{"formula": "freestanding Hf₀.₅Zr₀.₅O₂ membrane with (100) faces and 6 cation layers, derived from the centrosymmetric Pbcn polymorph", "case": "indexed on a 4.9 × 5.7 × 5.2 Å cell, Hf and Zr in alternate planes, with 1 × (O replaced by NH) on each face per 30 Å² cell", "xc": "PBEsol on r2SCAN+rVV10 geometries", "remark": "not checked against measurements", "bulk energy of the parent phase with respect to monoclinic P21/c bulk [meV per cation]": 146.2}